DFT results

[DFT (r2SCAN)] MgYSc4Se8 (R3m), Cl substituting for Se (next to 1 Mg and 3 Sc), 1 in 16: average DOS within approximately ±0.4 eV of the Fermi level = 0.559 states/eV per atom
[DFT (PBEsol)] NbIr (P4/mmm), Ge substituting for Ir, 1 in 16: average DOS within approximately ±0.4 eV of the Fermi level = 0.767 states/eV per atom
[r2SCAN+D3(BJ)-ATM] B4 Nb3 (C2/m, no. 12), silver-for-niobium substitution (12-fold site), 1 in 15: average DOS within approximately ±0.4 eV of the Fermi level = 0.229 states/eV per atom
[DFT-LDA] Co3 Ni1 Se8 (C2/m, no. 12): average DOS within approximately ±0.4 eV of the Fermi level = 0.690 states/eV per atom
[BEEF-vdW] ZrCoC (P-62m), neutral C interstitial, 27-atom cell: average DOS within approximately ±0.4 eV of the Fermi level = 0.458 states/eV per atom, spin polarization P close to the Fermi level = -25.67 %, net μ_spin per cell = 7.144 μ_B, maximum local spin moment = 1.036 μ_B
[GAM] Sc4IrCu2Al (R-3m), Ta substituting for Sc (next to 3 Al, 4 Cu, 1 Ir and 6 Sc), 1 in 16: average DOS within approximately ±0.4 eV of the Fermi level = 0.681 states/eV per atom
[DFT-LDA] Co1 Ga1 Ru1 Zr1 (F-43m, no. 216), manganese-for-cobalt substitution, 25% Mn: average DOS within approximately ±0.4 eV of the Fermi level = 0.541 states/eV per atom, spin polarization P close to the Fermi level = -32.71 %, net μ_spin per cell = 1.335 μ_B, maximum local spin moment = 1.291 μ_B
[DFT (PBEsol)] Ga1 Rh1 Zn2 (P63/mmc, no. 194): average DOS within approximately ±0.4 eV of the Fermi level = 0.446 states/eV per atom
[DFT (PBEsol)] Ag3Al5 (P-4m2), Cd substituting for Ag (next to 4 Ag and 8 Al), 1 in 12: average DOS within approximately ±0.4 eV of the Fermi level = 0.368 states/eV per atom
[DFT (r2SCAN)] Rh2Al5 (P63/mmc): average DOS within approximately ±0.4 eV of the Fermi level = 0.154 states/eV per atom
[hybrid DFT (HSE06)] Pd3 Pt1 Sr2 (R-3m, no. 166): average DOS within approximately ±0.4 eV of the Fermi level = 0.283 states/eV per atom
[DFT (PBEsol)] Al1 Lu3 N1 (Pm-3m, no. 221): average DOS within approximately ±0.4 eV of the Fermi level = 0.367 states/eV per atom
[PBEsol+SOC] Al5 Co2 Ir2 Ni1 (Cm, no. 8): average DOS within approximately ±0.4 eV of the Fermi level = 0.469 states/eV per atom, maximum local spin moment = 0.415 μ_B, magnitude of the largest atomic orbital magnetic moment = 0.019 μ_B
[HSEsol] Li2 N5 Ta3 (C2/m, no. 12), niobium-for-tantalum substitution (site 2 of 3), 5.56% Nb: average DOS within approximately ±0.4 eV of the Fermi level = 0.090 states/eV per atom
[HISS+SOC] PbO2 (Pnma), Br substituting for O (4-fold site), 1 in 16: average DOS within approximately ±0.4 eV of the Fermi level = 0.062 states/eV per atom
[HISS] Si8 Ta2 Ti1 Zr1 (Pmm2, no. 25), niobium-for-tantalum substitution (site 2 of 2), 1 in 8: average DOS within approximately ±0.4 eV of the Fermi level = 0.307 states/eV per atom
[TASK] Hf1 P4 V6 (P-6m2, no. 187), neutral phosphorus vacancy (9-fold site), 33-atom cell: average DOS within approximately ±0.4 eV of the Fermi level = 0.680 states/eV per atom
[DFT (r2SCAN)] Ag3 Cu9 Ti4 (Pm-3m, no. 221): average DOS within approximately ±0.4 eV of the Fermi level = 0.683 states/eV per atom
[hybrid DFT (HSE06)] C7 Hf4 Nb2 Ti1 (Imm2, no. 44), zirconium-for-niobium substitution (site 1 of 2), 1 in 4: average DOS within approximately ±0.4 eV of the Fermi level = 0.167 states/eV per atom
[DFT-LDA] TiMo3Se2Te6 (P3m1): average DOS within approximately ±0.4 eV of the Fermi level = 0.305 states/eV per atom
[OFR2] C3 Hf1 Mo1 Ta2 (R3m, no. 160), lead-for-tantalum substitution (site 1 of 2), 1 in 8: average DOS within approximately ±0.4 eV of the Fermi level = 0.256 states/eV per atom
[DFT (PBEsol)] In1 O1 Sc3 (Pm-3m, no. 221): average DOS within approximately ±0.4 eV of the Fermi level = 0.678 states/eV per atom
[OFR2] B1 Br1 Cl4 Sc4 (C2/m, no. 12), neutral boron self-interstitial, 30-atom cell: average DOS within approximately ±0.4 eV of the Fermi level = 0.342 states/eV per atom
[mBEEF] Ag1 Rh3 Sb4 Sr2 (P-4m2, no. 115): average DOS within approximately ±0.4 eV of the Fermi level = 0.534 states/eV per atom